When a (100)-oriented Co2NiSi6 surface (space group No. 71) (7.6 Å thick layer) is calculated with MACE-MPA-0 (machine-learned potential), the E_surf is 1.5 J/m². When a (100)-oriented LiBaGaP2 surface (space group No. 119) (6.0 Å thick layer) is calculated with DFT (PBEsol), the E_surf is 1.1 J/m². We ran DFT (PBE) on the (11-20) surface of NiAs-type TiAs (space group P63/mmc) (7.2 Å film) (remark: doubtful: it includes the strain energy of another functional's geometry) and found that its E_surf is 1.3 J/m². We ran BLYP on a (11-20)-oriented Cd2HgS2Se surface (space group No. 156) (8.5 Å thick layer) (remark: doubtful: it includes the strain energy of another functional's geometry) and found that its E_surf is 0.3 J/m². We ran DFT (PBE) on the (11-20) surface of PtTe2 (space group P-3m1) (10.1 Å film) and found that its E_surf is 0.7 J/m². We ran DFT (PBE) on the (001) surface of HfZrO4 (space group P21) (5.3 Å film) and found that its E_surf is 2.3 J/m². When a (001)-oriented rock-salt niobium carbide surface (space group No. 225) (4.4 Å thick layer) is calculated with PET-MAD-S 1.6 (machine-learned potential), the E_surf is 1.7 J/m². As measured, NbC (Fm-3m) has a mean surface energy of 2.35 J/m². We ran MACE-MPA-0 (machine-learned potential) on a (010)-oriented cadmium orthosilicate surface (space group No. 55) (4.9 Å thick layer) and found that its E_surf is 1.1 J/m². When a (100)-oriented LaNiBN surface (space group No. 129) (5.6 Å thick layer) is calculated with MACE-MPA-0 (machine-learned potential), the E_surf is 1.5 J/m². We ran DFT-LDA on the (100) surface of TiTaSi4 (space group Pmma) (3.6 Å film) and found that its E_surf is 1.9 J/m². We ran DFT (PBEsol) on a (001)-oriented B1 gadolinium nitride surface (4.9 Å thick layer) (remark: doubtful: it includes the strain energy of another functional's geometry) and found that its E_surf is 0.9 J/m². We ran PET-MAD-S 1.6 (machine-learned potential) on the (11-20) surface of TiTaAlC (space group P63mc) (4.6 Å film) and found that its E_surf is 2.8 J/m². When a (110)-oriented NaLiCl2 surface (space group No. 123) (8.1 Å thick layer) is calculated with revPBE (remark: doubtful: it includes the strain energy of another functional's geometry), the E_surf is 0.0 J/m². When a (100)-oriented rutile titanium dioxide surface (11.5 Å thick layer) is calculated with DFT (PBEsol), the E_surf is 0.9 J/m². Measurements on TiO2 (rutile, P42/mnm) find a mean surface energy of 2.2 J/m² (calorimetry). When a (010)-oriented ZrTiC2 surface (space group No. 59) (4.6 Å thick layer) is calculated with MACE-MPA-0 (machine-learned potential), the E_surf is 2.0 J/m². We ran DFT (PBEsol) on a (010)-oriented Ag2InSn surface (space group No. 11) (4.9 Å thick layer) and found that its E_surf is 0.6 J/m². When a (001)-oriented rock-salt magnesium selenide surface (13.6 Å thick layer) is calculated with r2SCAN meta-GGA, the E_surf is 0.4 J/m². When the (10-10) surface of w-BN (space group P63mc) (13.2 Å film) is calculated with non-SCC DFTB+LJ (tight binding), the E_surf is 1.2 J/m². We ran MACE-MPA-0 (machine-learned potential) on a (100)-oriented Cd2SSe surface (space group No. 31) (4.2 Å thick layer) and found that its E_surf is 0.2 J/m². We ran DFT (PBE) on a (110)-oriented PdFe3 surface (space group No. 225) (6.2 Å thick layer) (remark: doubtful: it includes the strain energy of another functional's geometry) and found that its E_surf is 2.1 J/m². When a (110)-oriented TiTaGe2Si2 surface (space group No. 22) (4.2 Å thick layer) is calculated with DFT (PBEsol), the E_surf is 1.5 J/m². When a (110)-oriented bcc niobium surface (18.5 Å thick layer) is calculated with MEAM (force field), the E_surf is 2.3 J/m². In the lab, Nb (Im-3m) shows a mean surface energy of 2.1 J/m² (high temperature, printed temperature unit doubtful). We ran DFT (PBE) on a (11-20)-oriented InBP2 surface (space group No. 160) (3.6 Å thick layer) and found that its E_surf is 0.1 J/m². When the (100) surface of TiVCo2Si2 (space group Pmn21) (7.2 Å film) is calculated with PET-MAD-S 1.6 (machine-learned potential), the E_surf is 3.0 J/m². When a (11-20)-oriented trigonal dititanium carbide surface (space group No. 166) (6.2 Å thick layer) is calculated with DFT (PBE), the E_surf is 2.9 J/m². We ran DFT (PBEsol) on a (100)-oriented orthorhombic magnesium germanium nitride surface (8.2 Å thick layer) and found that its E_surf is 1.7 J/m². When the (100) surface of BaFe2PAs (space group I4mm) (3.8 Å film) is calculated with PET-OMat-S (machine-learned potential), the E_surf is 1.0 J/m². When a (100)-oriented HfZrC surface (space group No. 31) (10.0 Å thick layer) is calculated with DFT-LDA, the E_surf is 2.8 J/m². When the (001) surface of PaC2 (space group I4/mmm) (12.2 Å film) is calculated with MACE-MPA-0 (machine-learned potential), the E_surf is 1.9 J/m². We ran vdW-DF2 on a (111)-oriented L12 PdAu3 surface (9.5 Å thick layer) (remark: doubtful: the reference from which the result counts may be unsound) and found that its E_surf is 0.9 J/m². We ran MACE-MPA-0 (machine-learned potential) on a (11-20)-oriented Cd5S4Te surface (space group No. 160) (8.4 Å thick layer) and found that its E_surf is 0.2 J/m². When a (001)-oriented C49-titanium disilicide surface (8.9 Å thick layer) is calculated with DFT (PBEsol), the E_surf is 1.8 J/m².